First-principles data

ωB97M-V/SMD//B3LYP-D4 gives Si-O bond breaking by F⁻(aq) in SiO2 modeled as a Si(OH)3-OSiH3 cluster (2 further explicit waters, etchant at 1 mol/L, associative path) (remark: this method missed its lab check) a Gibbs free energy of the reactant complex relative to the separated reactants at 25 °C of -3.4 kJ mol⁻¹, a Gibbs free energy of the first transition state (Si-F bond formation) relative to the separated reactants at 25 °C of 20.5 kJ mol⁻¹, a Gibbs free energy of the intermediate (adduct) relative to the separated reactants at 25 °C of 7.0 kJ mol⁻¹, a ΔG_TS2 relative to the free reactants (Si-O breaking, T = 25 °C) of 41.1 kJ mol⁻¹ and a relative Gibbs energy of the post-reaction complex (25 °C, separated reactants as zero) of 15.7 kJ mol⁻¹.

DFT (r2SCAN) predicts that MoIr3 [#194] (remark: not checked against measurements) has a Mo s-state weight in the summed PDOS at EF of 1 %, a Mo p contribution to the projected density of states at the Fermi level of 1 %, a percentage Mo d character of the projected density of states at the Fermi level of 29 %, an Ir s-state weight in the summed PDOS at EF of 2 %, an Ir p contribution to the projected density of states at the Fermi level of 3 % and a percentage Ir d character of the projected density of states at the Fermi level of 64 %.

r2SCAN ΔSCF on r2SCAN+rVV10 geometries predicts that a Hf atom (in C13H17HfO; bonded to O and 10 C, and to O of the surface) of the adsorbed product of the step O-H* + Hf(MeCp)2Me(OMe) → O-Hf(MeCp)2(OMe)* + CH4 on silanol-terminated SiO2 (α-cristobalite, (101) face) with 4.9 single ≡Si–OH sites per nm² (coverage 0.61 per nm²) (remark: its lab check passed, but had no case like this; its calibration, in a metal, may not carry over; the product may have lower forms; less sure for a transition metal in a compound) has a BE(Hf 4f7/2) relative to E_vac of the surface prior to adsorption (single-line experimental calibration) of 21.87 eV.

optB88-vdW//rev-vdW-DF2 gives an adlayer of CO on Si-terminated Mo3Si(110) (1.35 nm² cell) (remark: not checked against measurements) an average E_ads at 0.7 adsorbates/nm², negative for exothermic adsorption of -1.66 eV, an average E_ads at 3.0 adsorbates/nm², negative for exothermic adsorption of -1.67 eV, an average E_ads at 5.9 adsorbates/nm², negative for exothermic adsorption of -1.64 eV and an average E_ads at 11.8 adsorbates/nm², negative for exothermic adsorption of -1.10 eV.

optB88-vdW//rev-vdW-DF2 predicts that the reaction W(Cp)* + H* → W* + CpH* on W(110) (remark: this method puts whole depositions too far uphill) has a ΔE_rxn (species adsorbed separately) of 0.67 eV.

r2SCAN + T-matrix and Boltzmann transport predicts that a substitutional chlorine impurity (Cl_C) in C [#227] (charge +1, no free-carrier scattering, 1e20 defects/cm³) (remark: this method missed its lab check on dopants that give free carriers) has a lattice thermal conductivity at 300 K with defect scattering from the mass difference only of 876 W/m·K and a LTC at 300 K with the defect modelled solely by changes in interatomic force constants of 550 W/m·K.

RPBE//r2SCAN+rVV10 predicts that the reaction GaCl3(g) → GaCl2* + Cl* (dissociative adsorption; GaCl2 goes to the N atom and Cl to the Ga atom) at two bonded surface atoms (bare Ga and bare N) on clean GaN(10-10) (1.32 nm² cell) (remark: not checked against measurements) has an adsorption energy of the reactant before it reacts (negative values mean binding) of -1.78 eV.

RPBE//r2SCAN+rVV10 predicts that the reaction Cl* + H* → HCl(g) (recombinative desorption) at neighbouring atoms of two dimers in one row (Si-Cl and Si-H) on otherwise bare Ge(001)-2×1 with a single-atomic-layer Si termination (2.56 nm² cell) (remark: r2SCAN+rVV10 missed its lab check on barriers; a state with two lone dangling bonds may have a lower, spin-polarized form; the saddle may be that of another motion) has an E_act of 1.95 eV, a reverse activation barrier measured from the adsorbed final state of 0.01 eV and a ΔE‡_overall, largest rise from any state to a subsequent one, desorption step included of 1.99 eV.

vdW-DF2 predicts that TiCl4 on clean Ti(0001) (coverage 0.84 per nm², reacted: split into TiCl3 (on Ti) and Cl (on Ti), 1 Ti-Cl bond opened) (remark: the same calculation in r2SCAN+rVV10 missed its lab check; other products may be lower) has a reactive adsorption energy relative to the gas-phase molecule (negative = exothermic) of -4.37 eV.

PBEsol ΔSCF on r2SCAN+rVV10 geometries gives a surface Al atom (bonded to 5 O; 0.9 Å below the surface's top heavy atom) of bare amorphous Al2O3 substrate (remark: one small patch, and a learned potential made the glass; its calibration, in a metal, may not carry over) an Al 2p3/2 BE (vs. E_vac, one-point calibration to experiment) of 79.60 eV.

B3LYP-D4/C-PCM gives the third transition state in the aqueous cleavage of the Si-N bond of Si(OH)3-N(SiH3)2 (a cluster model of silicon nitride) by HF2⁻ with NH4⁺ (3 further explicit waters, etchant at 1 mol/L, its parts already together, associative path; at this point: Si-N breaks) an internuclear distance of the scissile Si–N bond to the leaving group of 2.281 Å and an abs(ν_imag) of 147 cm-1.

r2SCAN on r2SCAN+rVV10 geometries gives a Si atom (in SiH3; bonded to 3 H, and to O of the surface) of reacted SiH4 (split into SiH3 (on O) and H (on Ga)) on bare amorphous InGaZnO4 substrate (coverage 0.86 per nm²) (remark: one small patch, and a learned potential made the glass; other products may be lower) a ground-state QTAIM charge of Si of 2.78 e, a Bader charge of Si with the core hole (hole charge included) of 2.15 e and a Bader electron gain ΔN of the adsorbate in response to core ionization (overestimates the transferred charge) of 0.30.